Calculations on Co(iPr-amd)2/(CH3)2NNH2 thermal ALD of Co on Co(0001) (doses: 10 Pa for 2 s then 100 Pa for 10 s, with 5 s purges, iPr-amd: N,N'-diisopropylacetamidinate) with a mean-field microkinetic model on rev-vdW-DF2 (worse than guessing on published processes) (remark: this model missed its lab check; the precursor already loosens a ligand as it lands; the model has no sink for the precursor's carbon, so any that stays limits growth; saturation is unsure, as dense layers rebuild the surface; no growth of Co, with solid C favoured; that may be false, as this functional puts deposition too far uphill) yield a net growth per cycle (GPC) of Co at 100 °C of 0.00 atoms/nm², a net growth per cycle (GPC) of Co at 200 °C of 0.00 atoms/nm², a net growth per cycle (GPC) of Co at 300 °C of 0.00 atoms/nm² and a net growth per cycle (GPC) of Co at 400 °C of 0.00 atoms/nm². With a mean-field microkinetic model on rev-vdW-DF2 (worse than guessing on published processes), we obtain for thermal ALD of CoSi2 on Co/Si-terminated CoSi2(110) from Co(acac)3, then Si3H8 (doses: 10 Pa for 2 s then 100 Pa for 10 s, with 5 s purges, acac: acetylacetonate) (remark: this model missed its lab check; the model has no sink for the precursor's carbon, so any that stays limits growth; no growth of CoSi2, with solid C favoured; that may be false, as this functional puts deposition too far uphill; not yet steady) a net growth per cycle (GPC) of Co at 100 °C of 0.00 atoms/nm² and a net growth per cycle (GPC) of Si at 100 °C of 0.0099 atoms/nm².